Computed values

DFT-PBEsol gives trigonal InHgGaF6 (P312, trigonal) an onset of strong absorption (10 per μm) of 1.970 eV, a reflectance at 589 nm of 23.08 %, a refractive index at 589 nm of 2.445, an extinction coefficient at 589 nm of 0.920, a refractive index at 193 nm of 1.238 and an extinction coefficient at 193 nm of 0.999.
DFT-HSE06 gives hexagonal LiICl2 (P6_3/mmc, hexagonal) an onset of strong absorption (10 per μm) of 4.361 eV, a reflectance at 589 nm of 11.11 %, a refractive index at 589 nm of 2.000, an extinction coefficient at 589 nm of 0.000, a refractive index at 193 nm of 0.688 and an extinction coefficient at 193 nm of 0.758.
AK13 gives orthorhombic HfSi3C4 (Amm2, orthorhombic) (Imm2 atomic arrangement with 42% mixed pairs) an onset of strong absorption (10 per μm) of 3.252 eV, a reflectance at 589 nm of 25.88 %, a refractive index at 589 nm of 3.071, an extinction coefficient at 589 nm of 0.000, a refractive index at 193 nm of 2.820 and an extinction coefficient at 193 nm of 1.905.
DFT-HSE06 gives Ge (P43212) (+3% biaxial strain in the (100) plane, other dimensions held) (remark: doubtful: the k-mesh, or the interpolation on it, may be too coarse) an onset of strong absorption (10 per μm) of 1.566 eV.
r²SCAN+D3(BJ) gives orthorhombic POCl3 (Pmn2_1, orthorhombic) (at 3 GPa) an onset of strong absorption (10 per μm) of 5.934 eV, a reflectance at 589 nm of 8.167 %, a refractive index at 589 nm of 1.800, an extinction coefficient at 589 nm of 0.000, a refractive index at 193 nm of 2.225 and an extinction coefficient at 193 nm of 0.302.
DFT-r2SCAN gives monoclinic Ga4TiO8 (C2/m, monoclinic) an onset of strong absorption (10 per μm) of 4.025 eV, a reflectance at 589 nm of 12.53 %, a refractive index at 589 nm of 2.095, an extinction coefficient at 589 nm of 0.000, a refractive index at 193 nm of 2.012 and an extinction coefficient at 193 nm of 0.620.
DFT-r2SCAN predicts that rhombohedral KBi2NbO6 (R3, rhombohedral) has an onset of strong absorption (10 per μm) of 3.567 eV, a reflectance at 589 nm of 17.86 %, a refractive index at 589 nm of 2.464, an extinction coefficient at 589 nm of 0.000, a refractive index at 193 nm of 1.780 and an extinction coefficient at 193 nm of 1.599.
MS-B86bl predicts that cubic perovskite CsCdF3 has an onset of strong absorption (10 per μm) of 5.671 eV, a reflectance at 589 nm of 5.237 %, a refractive index at 589 nm of 1.593, an extinction coefficient at 589 nm of 0.000, a refractive index at 193 nm of 1.839 and an extinction coefficient at 193 nm of 0.422.
MS2 gives pyrite-type PtO2 (remark: doubtful: so small a gap may close between the k-points) an onset of strong absorption (10 per μm) of 1.761 eV, a reflectance at 589 nm of 32.22 %, a refractive index at 589 nm of 3.483, an extinction coefficient at 589 nm of 0.676, a refractive index at 193 nm of 1.518 and an extinction coefficient at 193 nm of 2.286.
evGW0@r²SCAN gives tetragonal AgInSe2 an onset of strong absorption (10 per μm) of 2.144 eV, a reflectance at 589 nm of 25.17 %, a refractive index at 589 nm of 2.937, an extinction coefficient at 589 nm of 0.447, a refractive index at 193 nm of 2.439 and an extinction coefficient at 193 nm of 1.613. Experiment gives it a refractive index of 2.62 (chalcopyrite, at 10600 nm).
M05-2X gives orthorhombic MgZrO3 (Amm2, orthorhombic) an onset of strong absorption (10 per μm) of 8.013 eV, a reflectance at 589 nm of 7.472 %, a refractive index at 589 nm of 1.752, an extinction coefficient at 589 nm of 0.000, a refractive index at 193 nm of 1.969 and an extinction coefficient at 193 nm of 0.000.
PBE0 gives triclinic Ca2MgMoO6 (P-1, triclinic) (at the lattice parameters of Sr2MgMoO6) an onset of strong absorption (10 per μm) of 4.821 eV, a reflectance at 589 nm of 12.81 %, a refractive index at 589 nm of 2.115, an extinction coefficient at 589 nm of 0.000, a refractive index at 193 nm of 1.522 and an extinction coefficient at 193 nm of 1.014.
evGW@r²SCAN gives monoclinic BaSrO4 (C2/m, monoclinic) (at 16 GPa) an onset of strong absorption (10 per μm) of 9.085 eV, a reflectance at 589 nm of 8.983 %, a refractive index at 589 nm of 1.856, an extinction coefficient at 589 nm of 0.000, a refractive index at 193 nm of 2.091 and an extinction coefficient at 193 nm of 0.010.
B1WC predicts that AgGaSeSO8 (Cm) has an onset of strong absorption (10 per μm) of 6.139 eV, a reflectance at 589 nm of 7.420 %, a refractive index at 589 nm of 1.749, an extinction coefficient at 589 nm of 0.000, a refractive index at 193 nm of 2.043 and an extinction coefficient at 193 nm of 0.218.
MN15 predicts that tetragonal Ba2CuInO3S (P4/nmm, tetragonal) ([110]–[001] shear strain: +1.5%) has an onset of strong absorption (10 per μm) of 5.134 eV, a reflectance at 589 nm of 12.42 %, a refractive index at 589 nm of 2.088, an extinction coefficient at 589 nm of 0.000, a refractive index at 193 nm of 2.294 and an extinction coefficient at 193 nm of 0.604.
DFT-HSE06 gives Ge2ZrSnO6 (P4/mmm) an onset of strong absorption (10 per μm) of 3.846 eV, a reflectance at 589 nm of 18.68 %, a refractive index at 589 nm of 2.523, an extinction coefficient at 589 nm of 0.000, a refractive index at 193 nm of 1.857 and an extinction coefficient at 193 nm of 1.907.
DFT-PBEsol gives monoclinic LuTaS4 (P2/c, monoclinic) an onset of strong absorption (10 per μm) of 1.498 eV, a reflectance at 589 nm of 40.48 %, a refractive index at 589 nm of 3.901, an extinction coefficient at 589 nm of 1.482, a refractive index at 193 nm of 2.039 and an extinction coefficient at 193 nm of 2.114.
DFT-r2SCAN gives chalcopyrite-type CuPN2 ((001) in-plane biaxial strain of -1.2%) an onset of strong absorption (10 per μm) of 3.519 eV, a reflectance at 589 nm of 19.19 %, a refractive index at 589 nm of 2.559, an extinction coefficient at 589 nm of 0.000, a refractive index at 193 nm of 2.227 and an extinction coefficient at 193 nm of 0.992.
DFT-r2SCAN gives CuGaTe2 (P-4m2) an onset of strong absorption (10 per μm) of 1.351 eV, a reflectance at 589 nm of 30.23 %, a refractive index at 589 nm of 3.199, an extinction coefficient at 589 nm of 0.841, a refractive index at 193 nm of 1.943 and an extinction coefficient at 193 nm of 2.111. In experiments on CuGaTe2 (I-42d), the refractive index is 2.83 (at 2480 nm).
DD-RSH-CAM+SOC gives monoclinic C4Se6 (P2_1/c, monoclinic) an onset of strong absorption (10 per μm) of 2.447 eV, a reflectance at 589 nm of 25.93 %, a refractive index at 589 nm of 3.075, an extinction coefficient at 589 nm of 0.003, a refractive index at 193 nm of 1.993 and an extinction coefficient at 193 nm of 0.856.
r²SCAN+D3(BJ) gives monoclinic CuF3 (C2/m, monoclinic) ([010]–[001] shear strain: +3%) an onset of strong absorption (10 per μm) of 2.160 eV, a reflectance at 589 nm of 20.59 %, a refractive index at 589 nm of 2.590, an extinction coefficient at 589 nm of 0.396, a refractive index at 193 nm of 0.580 and an extinction coefficient at 193 nm of 0.197.
HSE06+D3(BJ) predicts that Sr2SI2 (P-3m1) has an onset of strong absorption (10 per μm) of 4.595 eV, a reflectance at 589 nm of 11.20 %, a refractive index at 589 nm of 2.006, an extinction coefficient at 589 nm of 0.000, a refractive index at 193 nm of 2.611 and an extinction coefficient at 193 nm of 0.798.
HSE06+D3(BJ) gives triclinic Te2O3F2 (P-1, triclinic) (uniaxially strained by +3.6% along [100], zero transverse strain) an onset of strong absorption (10 per μm) of 4.981 eV, a reflectance at 589 nm of 11.28 %, a refractive index at 589 nm of 2.011, an extinction coefficient at 589 nm of 0.000, a refractive index at 193 nm of 2.152 and an extinction coefficient at 193 nm of 1.113.
DFT-r2SCAN gives Na4Y2ScInS8 (C2/m) (+2% biaxial strain in the (100) plane) an onset of strong absorption (10 per μm) of 3.011 eV, a reflectance at 589 nm of 19.04 %, a refractive index at 589 nm of 2.546, an extinction coefficient at 589 nm of 0.066, a refractive index at 193 nm of 2.283 and an extinction coefficient at 193 nm of 1.654.